Computed values

clean NiSi(010) surface (indexed in Pnma with b as the shortest axis), I atom (bonded to Ti, and to 2 Ni of the surface) of intact adsorbed TiI4, coverage 0.89 per nm² / PBEsol ΔSCF on r2SCAN+rVV10 geometries (remark: not checked against measurements; the thin slab distorts; the surface is metastable, as it has a lower form; partly dissociated, with a bond stretched by over 18%; at best metastable, as a reacted form is lower) / core-level I 3d5/2 binding-energy shift (relative to I bonded to Ti in gaseous titanium tetraiodide, after adding the adsorbate-free surface's work function): -1.85 eV